wurtzite aluminum nitride, yttrium–hafnium complex (Y_Al–Hf_Al), charge -1, spin 1, about Cs symmetry, nucleus: Al with 4 N at 1.88 to 1.90 Å, 5.44 Å from the atom with the most spin, mean of 2 alike / DD-PBE0 on HSE06 geometries (remark: the isotropic part lacks core polarization) / isotropic hyperfine parameter a for ²⁷Al 7.27 MHz / ²⁷Al anisotropic hyperfine constant b (A∥ = a + 2b) 0.43 MHz